With r2SCAN+rVV10, we obtain for a free-standing (010) film of 4 cation layers cut from monoclinic (P21/c) Hf0.5Zr0.5O2 (Hf and Zr in alternate planes, bare) (remark: not checked against measurements; the film left that phase as it relaxed, and what it became depends on the search) a mean bond distance from surface O to its 2 nearest-neighbor cations of 1.98 Å, an average net atomic charge (Bader) of surface oxygen with 2 cation neighbors of -1.24 e, a mean bond distance from surface O to its 4 nearest-neighbor cations of 2.23 Å and an average net atomic charge (Bader) of surface oxygen with 4 cation neighbors of -1.37 e.
With r2SCAN+rVV10, we obtain for a freestanding (110)-oriented monoclinic HfO2 (P21/c) thin film with a thickness of 3 cation layers (without adsorbed species) (remark: not checked against measurements; it may have no barrier to the lower form; only metastable) a mean bond distance from O to its 2 nearest-neighbor cations at the surface where the vacuum level is higher of 2.00 Å, a mean QTAIM charge of O coordinated by 2 cations at the surface with the higher vacuum level of -1.25 e, a mean bond distance from O to its 3 nearest-neighbor cations at the surface where the vacuum level is higher of 2.12 Å and a mean QTAIM charge of O coordinated by 3 cations at the surface with the higher vacuum level of -1.31 e.
Calculations on an unsupported 7-cation-layer ZrO2 (100) slab cleaved from the antipolar Pbca phase (indexing cell: 10.1 × 5.3 × 5.1 Å, adsorbates: none) with r2SCAN+rVV10 (remark: not checked against measurements) yield a mean d(M–O_2c) on the lower-E_vac face of 1.99 Å, an average net charge from Bader partitioning for oxygen bonded to 2 cations at the surface with the lower vacuum energy level of -1.23 e, a mean d(M–O_4c) on the lower-E_vac face of 2.23 Å and an average net charge from Bader partitioning for oxygen bonded to 4 cations at the surface with the lower vacuum energy level of -1.37 e.